Computed values

compound  system  method  remark  quadrupole coupling C_Q of ¹⁷O [MHz]
a-InGaZnO4 model prepared by cooling at 270 K/ps  O atom (bonded to 1 In, 2 Ga and 1 Zn; 2.89 Å from the defect) at an O vacancy (charge +2; the missing O was bonded to 1 In, 1 Ga and 1 Zn; nearest metals In at 1.9 Å, Zn at 2.0 Å, Ga at 2.5 Å, Ga at 3.1 Å and Ga at 3.3 Å)  HSE06 on r2SCAN geometries  such values missed their lab check; a learned potential made the glass  1.54